Relaxed structures from a DFT study of Bi on Ge's site in Ge4Se3S (P-1)

They can include metastable forms and reference structures, such as a clean host or a free molecule. Learned potentials proposed many of the starting structures, and made any amorphous part.

A periodic cell (BiGe71S18Se54, charge -1), relaxed in r2SCAN+rVV10:
144
Lattice="7.2487 8.5952 -10.8559 7.1351 8.7137 10.8612 10.3895 -8.62 10.8881" pbc="T T T"
S 5.518 6.424 -7.076
Se 7.865 9.287 -7.062
Ge 7.927 6.736 -6.785
Ge 7.524 4.605 -4.051
Ge 13.405 4.646 -4.095
Ge 9.835 7.641 -4.083
Ge 12.249 10.408 -4.056
Se 10.044 5.052 -3.871
S 7.162 7.475 -3.921
Se 9.101 10.756 -3.859
S 12.409 8.025 -3.771
Se 4.688 2.217 -1.646
Se 10.584 2.163 -1.636
Se 12.962 5.104 -1.614
Ge 7.075 7.506 -1.573
Se 11.959 10.866 -1.554
Se 7.171 4.943 -1.539
Ge 12.788 7.673 -1.458
Se 9.612 7.917 -1.549
Ge 8.062 1.796 -1.423
Ge 13.916 1.844 -1.437
Ge 2.171 1.888 -1.44
Ge 10.458 4.719 -1.388
Ge 4.631 4.753 -1.365
Ge 9.421 10.485 -1.402
Ge 11.784 13.401 -1.424
Ge 17.864 1.041 1.338
Ge 11.908 1.059 1.331
Ge 15.642 12.571 1.348
Ge 6.064 1.062 1.358
Ge 8.481 3.923 1.441
Ge 14.327 3.963 1.367
Ge 10.847 6.841 1.364
Ge 16.733 6.803 1.379
Ge 13.279 9.699 1.448
Se 3.564 0.682 1.638
Se 15.331 0.661 1.563
Se 11.813 3.598 1.641
Se 8.34 6.463 1.641
Se 14.213 6.484 1.641
Se 15.574 15.112 1.595
Se 9.424 0.673 1.651
Se 5.959 3.595 1.675
Se 17.738 3.562 1.667
Se 16.642 9.332 1.683
Se 10.757 9.376 1.681
Se 13.137 12.238 1.659
S 14.779 3.567 3.731
S 4.131 -2.213 3.798
S 10.01 -2.219 3.826
Se 12.342 0.711 3.839
S 3.048 3.564 3.795
S 8.924 3.566 3.812
S 7.841 9.342 3.795
S 13.724 9.329 3.819
Se 6.461 0.723 3.861
Ge 14.802 1.191 3.932
Se 17.145 6.444 3.88
Se 5.378 6.497 3.854
Se 11.256 6.493 3.868
Se 16.061 12.243 3.85
Se 10.171 12.28 3.857
Ge 3.132 1.134 4.145
Ge 8.973 1.142 4.144
Ge 11.309 3.942 4.136
Ge 7.901 6.916 4.129
Ge 13.778 6.906 4.14
Ge 18.578 12.675 4.148
Ge 12.41 -1.86 4.169
Ge 6.511 -1.829 4.162
Ge 5.429 3.942 4.16
Ge 17.189 3.894 4.156
Ge 19.675 6.869 4.155
Ge 10.217 9.725 4.157
Ge 16.107 9.698 4.159
Ge 12.689 12.713 4.158
Bi 16.224 1.114 6.593
Ge 19.395 4.611 6.734
Ge 7.572 4.777 6.746
Ge 18.231 10.515 6.745
Ge 12.391 10.558 6.741
Ge 12.115 -3.923 6.774
Ge 8.557 -0.961 6.779
Ge 14.061 -0.839 6.77
Ge 10.843 1.855 6.8
Ge 13.418 4.829 6.766
Ge 15.777 7.538 6.761
Ge 9.898 7.595 6.751
Se 8.68 -3.524 7.016
Se 14.61 -3.419 7.043
Se 7.611 2.247 7.024
Se 12.417 8.01 7.028
Se 18.299 7.96 7.023
S 10.93 -0.562 7.097
Se 13.385 2.293 7.114
S 15.812 5.1 7.056
S 21.771 5.134 7.098
S 9.967 5.17 7.081
S 14.768 10.84 7.086
S 20.613 10.921 7.071
Se 9.199 -6.414 9.221
Se 11.59 -3.479 9.248
Se 13.866 -0.587 9.246
Se 18.804 5.049 9.207
Se 7.061 5.147 9.232
Se 12.907 5.153 9.248
Se 21.212 8.014 9.241
Se 9.462 8.065 9.236
Se 8.104 -0.639 9.261
Se 16.341 2.157 9.262
Se 10.511 2.287 9.284
Se 15.356 7.962 9.254
Ge 16.28 4.7 9.41
Ge 9.09 -3.876 9.504
Ge 11.332 -0.94 9.473
Ge 7.986 1.898 9.511
Ge 10.377 4.826 9.45
Ge 18.708 7.588 9.511
Ge 6.956 7.681 9.492
Ge 12.843 7.678 9.53
Ge 13.846 1.921 9.648
Ge 15.368 -1.791 12.241
Ge 14.28 3.995 12.238
Ge 20.16 3.977 12.231
Ge 13.016 -4.697 12.308
Ge 11.917 1.073 12.329
Ge 17.795 1.08 12.303
Ge 16.717 6.842 12.321
Ge 22.607 6.798 12.309
Ge 10.857 6.859 12.292
Se 12.859 -2.16 12.511
Se 15.262 0.748 12.537
Se 11.775 3.613 12.513
Se 17.65 3.619 12.508
Se 14.192 6.532 12.534
Se 20.084 6.513 12.517
S 12.359 0.71 14.692
Se 14.69 3.649 14.732
Ge 14.744 1.096 15.02
Ge 17.215 4.067 15.006
Ge 14.414 -1.052 17.616
Ge 16.884 1.961 17.605
Se 16.935 -0.596 17.887
S 19.265 2.351 17.95

A periodic cell (BiGe31S8Se24, charge -1), relaxed in r2SCAN+rVV10 with forces of up to 0.20 eV/Å left:
64
Lattice="-11.7588 0.0165 -0.0215 3.5389 -2.9523 -10.8487 -3.7098 -11.5476 0.0072" pbc="T T T"
Ge -11.742 -13.458 -9.577
Ge -5.844 -13.4 -9.561
Ge -6.979 -7.63 -9.587
Ge -1.106 -7.611 -9.569
Ge -9.302 -10.522 -9.458
Ge -3.517 -10.507 -9.543
Ge -4.528 -4.775 -9.495
Ge 1.383 -4.79 -9.445
Se -8.341 -13.774 -9.274
Se -0.085 -10.906 -9.323
Se -2.463 -13.81 -9.211
Se -6.008 -10.882 -9.236
Se -9.465 -8.007 -9.218
Se -3.606 -7.986 -9.241
Se -7.043 -5.109 -9.235
Se -1.153 -5.096 -9.237
S -3.03 -10.877 -7.166
S -8.9 -10.904 -7.091
Se -6.561 -7.961 -7.06
S -9.959 -5.11 -7.079
S -4.076 -5.125 -7.107
Se -7.588 -2.196 -7.084
Se -1.712 -2.194 -7.054
Ge -0.698 -10.47 -6.958
Se -0.678 -7.976 -7.041
Ge -8.781 -13.325 -6.773
Ge -2.913 -13.308 -6.7
Ge -6.518 -10.495 -6.72
Ge -9.891 -7.524 -6.682
Ge -4.045 -7.526 -6.725
Ge -7.564 -4.733 -6.715
Ge -1.694 -4.732 -6.733
Bi -12.318 -11.739 -4.279
Ge -11.198 -3.89 -4.175
Ge -5.525 -3.801 -4.153
Ge -6.789 -12.642 -4.134
Ge -4.516 -9.651 -4.079
Ge -10.496 -9.468 -4.126
Ge -7.932 -6.995 -4.128
Ge -2.12 -6.824 -4.101
Se -9.741 -12.578 -3.982
Se -4.226 -12.202 -3.873
Se -11.353 -6.463 -3.856
Se -5.445 -6.545 -3.875
S -8.9 -3.637 -3.874
S -3.081 -3.516 -3.859
S -7.914 -9.39 -3.801
S -2.147 -9.231 -3.701
Se -11.864 -3.516 -1.685
Se -4.949 -9.373 -1.589
Se -10.859 -9.317 -1.644
Se -8.401 -6.514 -1.634
Se -2.555 -6.386 -1.632
Ge -8.536 -3.945 -1.581
Se -5.958 -3.674 -1.637
Se -3.465 -0.721 -1.61
Se -9.436 -0.56 -1.605
Ge -7.472 -9.73 -1.463
Ge -2.643 -3.833 -1.506
Ge -5.99 -1.13 -1.481
Ge -5.072 -6.8 -1.404
Ge -0.172 -1.007 -1.39
Ge -13.364 -9.61 -1.305
Ge -10.893 -6.786 -1.339

A periodic cell (BiGe31S8Se24, charge -1), relaxed in r2SCAN+rVV10 with forces of up to 0.20 eV/Å left:
64
Lattice="-11.7588 0.0165 -0.0215 3.5389 -2.9523 -10.8487 -3.7098 -11.5476 0.0072" pbc="T T T"
Ge -5.922 -13.373 -9.558
Ge -11.749 -13.398 -9.545
Ge -3.487 -10.467 -9.502
Ge -6.963 -7.676 -9.54
Ge -1.064 -7.626 -9.5
Ge -9.351 -10.558 -9.42
Ge -4.474 -4.756 -9.426
Ge 1.393 -4.797 -9.42
Se -2.497 -13.787 -9.25
Se -8.4 -13.778 -9.17
Se -6.001 -10.861 -9.199
Se -0.102 -10.921 -9.178
Se -9.469 -8.02 -9.218
Se -3.591 -7.944 -9.247
Se -6.993 -5.134 -9.232
Se -1.123 -5.099 -9.212
S -3.062 -10.834 -7.123
S -9.913 -5.124 -7.063
S -8.892 -10.891 -7.028
Se -6.531 -7.966 -7.028
Se -0.703 -7.888 -6.981
S -4.021 -5.117 -7.049
Se -7.617 -2.228 -7.012
Se -1.719 -2.168 -7.042
Ge -2.98 -13.213 -6.836
Ge -6.506 -10.494 -6.675
Ge -9.92 -7.543 -6.681
Ge -4.003 -7.54 -6.715
Ge -7.513 -4.77 -6.74
Ge -1.63 -4.744 -6.712
Ge -8.819 -13.293 -6.642
Ge -0.673 -10.49 -6.623
Bi -9.373 -1.202 -4.4
Ge -10.987 -3.96 -4.196
Ge -10.201 -9.836 -4.114
Ge -4.404 -9.688 -4.1
Ge -2.008 -6.915 -4.119
Ge -8.038 -6.77 -4.074
Ge -5.421 -3.954 -4.111
Ge -3.156 -1.164 -4.107
S -8.589 -4.228 -3.864
Se -10.24 -12.37 -3.829
Se -4.331 -12.218 -3.767
S -7.856 -9.517 -3.799
S -2.009 -9.317 -3.765
Se -11.259 -6.584 -3.815
Se -5.457 -6.479 -3.85
S -3.004 -3.578 -3.826
Se -11.723 -3.566 -1.732
Se -10.793 -9.44 -1.61
Se -4.929 -9.341 -1.63
Se -2.487 -6.433 -1.627
Se -5.871 -3.66 -1.601
Se -3.542 -0.779 -1.608
Se -9.481 -0.601 -1.623
Ge -7.465 -9.757 -1.48
Se -8.308 -6.658 -1.515
Ge -8.398 -4.098 -1.481
Ge -2.506 -3.897 -1.473
Ge -13.331 -9.638 -1.403
Ge -10.844 -6.929 -1.298
Ge -5 -6.802 -1.347
Ge -6.05 -1.133 -1.345
Ge -0.164 -1.078 -1.259

A periodic cell (BiGe31S8Se24, charge +1), relaxed in HSE06:
64
Lattice="-11.7588 0.0165 -0.0215 3.5389 -2.9523 -10.8487 -3.7098 -11.5476 0.0072" pbc="T T T"
Ge -11.764 -13.41 -9.528
Ge -5.899 -13.405 -9.546
Ge -3.489 -10.529 -9.504
Ge -1.102 -7.66 -9.545
Ge -6.966 -7.643 -9.533
Ge -9.31 -10.549 -9.445
Ge -4.517 -4.789 -9.427
Ge 1.36 -4.829 -9.431
Se -8.382 -13.801 -9.211
Se -2.502 -13.826 -9.248
Se -5.994 -10.887 -9.228
Se -0.086 -10.902 -9.228
Se -9.461 -8.022 -9.232
Se -3.599 -8.008 -9.234
Se -7.037 -5.114 -9.22
Se -1.16 -5.138 -9.226
S -8.878 -10.905 -7.079
S -3.03 -10.91 -7.136
S -9.957 -5.149 -7.087
S -4.067 -5.146 -7.067
Se -6.548 -7.974 -7.03
Se -0.67 -7.996 -7.029
Se -7.604 -2.218 -7.021
Se -1.741 -2.217 -7.039
Ge -2.979 -13.312 -6.827
Ge -0.658 -10.501 -6.809
Ge -8.793 -13.304 -6.722
Ge -6.496 -10.51 -6.737
Ge -9.895 -7.557 -6.74
Ge -4.029 -7.559 -6.728
Ge -7.576 -4.775 -6.737
Ge -1.689 -4.769 -6.742
Bi -12.722 -12.657 -4.289
Ge -3.08 -1.194 -4.162
Ge -10.194 -9.668 -4.119
Ge -4.361 -9.738 -4.088
Ge -2.036 -6.954 -4.123
Ge -7.896 -6.915 -4.142
Ge -5.429 -3.967 -4.14
Ge 0.374 -4.019 -4.117
Se -4.267 -12.279 -3.787
Se -10.054 -12.215 -3.831
S -7.833 -9.312 -3.782
Se -11.289 -6.516 -3.833
Se -5.387 -6.501 -3.841
S -8.98 -3.681 -3.818
S -3.052 -3.586 -3.787
S -1.978 -9.368 -3.749
Se -5.974 -3.585 -1.658
Se -3.533 -0.686 -1.659
Se -4.885 -9.359 -1.614
Se -10.757 -9.35 -1.63
Se -2.479 -6.468 -1.633
Se -8.355 -6.445 -1.643
Se -11.855 -3.587 -1.647
Se -9.434 -0.655 -1.577
Ge -13.275 -9.657 -1.397
Ge -7.4 -9.701 -1.414
Ge -8.49 -3.926 -1.411
Ge -2.615 -3.937 -1.41
Ge -10.849 -6.825 -1.322
Ge -4.974 -6.828 -1.336
Ge -6.016 -1.071 -1.305
Ge -0.183 -1.083 -1.283

A periodic cell (BiGe31S8Se24, charge -1), relaxed in HSE06:
64
Lattice="-11.7588 0.0165 -0.0215 3.5389 -2.9523 -10.8487 -3.7098 -11.5476 0.0072" pbc="T T T"
Ge -5.917 -13.387 -9.567
Ge -11.742 -13.383 -9.518
Ge -3.486 -10.477 -9.53
Ge -6.957 -7.675 -9.546
Ge -1.056 -7.626 -9.515
Ge -9.342 -10.553 -9.43
Ge -4.481 -4.767 -9.441
Ge 1.388 -4.805 -9.42
Se -3.577 -7.958 -9.258
Se -8.391 -13.792 -9.174
Se -2.491 -13.792 -9.247
Se -5.999 -10.871 -9.219
Se -0.095 -10.903 -9.166
Se -9.455 -8.022 -9.215
Se -7.001 -5.133 -9.243
Se -1.126 -5.1 -9.221
S -3.073 -10.815 -7.156
S -8.878 -10.905 -7.052
S -9.909 -5.13 -7.078
S -4.021 -5.14 -7.073
Se -1.743 -2.181 -7.051
Se -6.524 -7.979 -7.045
Se -0.702 -7.905 -7.003
Se -7.635 -2.227 -7.013
Ge -3.021 -13.177 -6.872
Ge -7.517 -4.77 -6.756
Ge -8.835 -13.294 -6.658
Ge -6.491 -10.509 -6.713
Ge -9.927 -7.538 -6.69
Ge -3.998 -7.55 -6.737
Ge -1.638 -4.764 -6.726
Ge -0.683 -10.48 -6.639
Bi -9.49 -1.209 -4.352
Ge -10.937 -3.886 -4.194
Ge -10.214 -9.854 -4.099
Ge -4.409 -9.664 -4.076
Ge -1.983 -6.924 -4.106
Ge -8.031 -6.811 -4.077
Ge -5.44 -3.957 -4.112
Ge -3.177 -1.165 -4.1
Se -5.455 -6.485 -3.854
S -8.567 -4.247 -3.885
Se -10.24 -12.381 -3.85
S -7.866 -9.499 -3.795
S -2.026 -9.318 -3.755
Se -11.251 -6.615 -3.841
S -3.033 -3.566 -3.825
Se -4.329 -12.188 -3.739
Se -11.72 -3.548 -1.748
Se -10.794 -9.459 -1.609
Se -4.94 -9.336 -1.615
Se -2.491 -6.43 -1.629
Se -5.876 -3.67 -1.618
Se -3.542 -0.779 -1.608
Se -9.5 -0.602 -1.595
Ge -7.476 -9.758 -1.486
Se -8.316 -6.665 -1.532
Ge -8.405 -4.11 -1.528
Ge -2.505 -3.895 -1.487
Ge -13.326 -9.644 -1.405
Ge -10.857 -6.937 -1.361
Ge -5.006 -6.797 -1.365
Ge -6.055 -1.135 -1.394
Ge -0.174 -1.08 -1.23

A periodic cell (BiGe31S8Se24, charge +1), relaxed in DD-RSH-CAM:
64
Lattice="-11.7588 0.0165 -0.0215 3.5389 -2.9523 -10.8487 -3.7098 -11.5476 0.0072" pbc="T T T"
Ge -5.901 -13.406 -9.558
Ge -1.102 -7.66 -9.556
Ge -11.765 -13.411 -9.54
Ge -3.488 -10.53 -9.51
Ge -6.967 -7.643 -9.544
Ge -9.306 -10.552 -9.449
Ge -4.514 -4.792 -9.43
Ge 1.363 -4.833 -9.435
Se -2.506 -13.827 -9.25
Se -8.385 -13.802 -9.209
Se -5.996 -10.886 -9.228
Se -0.088 -10.899 -9.231
Se -9.464 -8.022 -9.231
Se -3.602 -8.007 -9.233
Se -7.039 -5.113 -9.22
Se -1.162 -5.136 -9.227
S -8.879 -10.903 -7.074
S -3.033 -10.908 -7.134
S -9.958 -5.147 -7.083
S -4.068 -5.145 -7.062
Se -6.552 -7.971 -7.029
Se -0.673 -7.992 -7.028
Se -7.606 -2.216 -7.022
Se -1.746 -2.215 -7.038
Ge -2.982 -13.31 -6.822
Ge -0.659 -10.499 -6.804
Ge -8.793 -13.302 -6.71
Ge -6.496 -10.509 -6.726
Ge -9.895 -7.555 -6.728
Ge -4.029 -7.557 -6.715
Ge -7.576 -4.776 -6.727
Ge -1.689 -4.77 -6.732
Bi -12.723 -12.657 -4.301
Ge -7.896 -6.916 -4.153
Ge -3.079 -1.195 -4.173
Ge -10.193 -9.67 -4.127
Ge -4.362 -9.738 -4.097
Ge -2.036 -6.956 -4.134
Ge -5.429 -3.967 -4.149
Ge 0.376 -4.02 -4.125
Se -4.264 -12.281 -3.786
Se -10.048 -12.218 -3.829
S -1.978 -9.37 -3.753
S -7.831 -9.313 -3.786
Se -11.286 -6.52 -3.833
Se -5.384 -6.503 -3.842
S -8.978 -3.687 -3.821
S -3.051 -3.587 -3.792
Se -5.972 -3.587 -1.657
Se -3.529 -0.686 -1.659
Se -10.756 -9.351 -1.629
Se -4.884 -9.36 -1.613
Se -2.476 -6.467 -1.634
Se -8.352 -6.446 -1.643
Se -11.854 -3.588 -1.646
Se -9.429 -0.655 -1.573
Ge -13.278 -9.656 -1.393
Ge -7.403 -9.699 -1.411
Ge -8.493 -3.923 -1.406
Ge -2.618 -3.933 -1.406
Ge -10.848 -6.824 -1.311
Ge -4.973 -6.826 -1.326
Ge -6.015 -1.07 -1.294
Ge -0.18 -1.082 -1.272

A periodic cell (BiGe31S8Se24, charge -1), relaxed in DD-RSH-CAM:
64
Lattice="-11.7588 0.0165 -0.0215 3.5389 -2.9523 -10.8487 -3.7098 -11.5476 0.0072" pbc="T T T"
Ge -5.92 -13.387 -9.578
Ge -6.958 -7.677 -9.557
Ge -11.743 -13.385 -9.531
Ge -3.485 -10.474 -9.537
Ge -1.057 -7.626 -9.525
Ge -9.34 -10.556 -9.431
Ge -4.476 -4.767 -9.443
Ge 1.391 -4.811 -9.424
Se -2.495 -13.793 -9.252
Se -3.581 -7.953 -9.259
Se -8.396 -13.79 -9.172
Se -6.001 -10.87 -9.219
Se -0.097 -10.903 -9.166
Se -9.458 -8.022 -9.216
Se -7.001 -5.133 -9.244
Se -1.127 -5.098 -9.221
S -3.074 -10.81 -7.156
S -9.91 -5.129 -7.073
S -4.021 -5.138 -7.067
Se -1.746 -2.178 -7.051
S -8.878 -10.904 -7.046
Se -6.526 -7.977 -7.047
Se -0.709 -7.901 -7
Se -7.637 -2.226 -7.015
Ge -3.023 -13.171 -6.872
Ge -6.491 -10.508 -6.703
Ge -9.927 -7.538 -6.678
Ge -3.997 -7.548 -6.726
Ge -7.516 -4.771 -6.748
Ge -1.637 -4.766 -6.716
Ge -8.835 -13.293 -6.644
Ge -0.681 -10.478 -6.631
Bi -9.477 -1.217 -4.359
Ge -10.951 -3.901 -4.2
Ge -10.211 -9.85 -4.109
Ge -4.411 -9.666 -4.087
Ge -1.985 -6.929 -4.117
Ge -8.033 -6.807 -4.088
Ge -5.44 -3.958 -4.123
Ge -3.175 -1.166 -4.112
Se -5.453 -6.488 -3.854
S -8.572 -4.237 -3.889
Se -10.233 -12.38 -3.848
S -7.863 -9.49 -3.801
S -2.026 -9.325 -3.761
Se -11.247 -6.618 -3.84
S -3.033 -3.567 -3.831
Se -4.324 -12.192 -3.738
Se -11.724 -3.554 -1.747
Se -10.791 -9.46 -1.608
Se -4.938 -9.34 -1.614
Se -2.488 -6.432 -1.63
Se -5.877 -3.671 -1.618
Se -3.536 -0.778 -1.608
Se -9.492 -0.608 -1.588
Ge -7.478 -9.755 -1.485
Se -8.312 -6.665 -1.533
Ge -8.41 -4.108 -1.523
Ge -2.512 -3.893 -1.484
Ge -13.328 -9.645 -1.401
Ge -5.005 -6.797 -1.355
Ge -6.052 -1.134 -1.382
Ge -10.855 -6.936 -1.347
Ge -0.17 -1.081 -1.217
